Calculated properties

Q: What does r²SCAN give for an O atom (bonded to 2 In, 1 Ga and 1 Zn; 3.16 Å from the defect) at interstitial H (charge -1; as H on metal; nearest metals In at 1.9 Å, Zn at 1.9 Å, Zn at 2.5 Å, In at 3.2 Å and In at 3.3 Å) in amorphous InGaZnO4 (cooled at 3 K/ps) (remark: such values missed their lab check; a learned potential made the glass; usually not the lowest form at this charge; includes a lasting rearrangement of the glass)?
A: The ¹⁷O quadrupolar coupling constant C_Q is 1.90 MHz and the asymmetry parameter of the nuclear quadrupole interaction is 0.40.